First-principles data

Calculations on CuCoSnSe4 (space group Imma) (+1% biaxial strain in the (001) plane) with PBEsol+DMFT yield a largest lasting moment of a d shell in the paramagnet of 0.153 μB and a largest instantaneous moment of a d shell of 1.340 μB.